PBE0-D3(BJ) run on gas-phase reaction ZrCl3(NMe2) → ZrCl2(NMe2) + Cl finished: Zr-Cl distance to the leaving ligand in the reactant = 2.353 Å, total Wiberg-Mayer bond order to the leaving ligand = 0.95, relaxed force constant of the bond that breaks = 220 N/m, Bader charge on the leaving ligand in the reactant = -0.65 e, electronic dissociation energy to unrelaxed fragments = 515 kJ/mol
PBE0-D3(BJ) run on gas-phase reaction ZrMeCl3 → ZrMeCl2 + Cl finished: Zr-Cl distance to the leaving ligand in the reactant = 2.329 Å, total Wiberg-Mayer bond order to the leaving ligand = 1.04, relaxed force constant of the bond that breaks = 237 N/m, Bader charge on the leaving ligand in the reactant = -0.62 e, electronic dissociation energy to unrelaxed fragments = 519 kJ/mol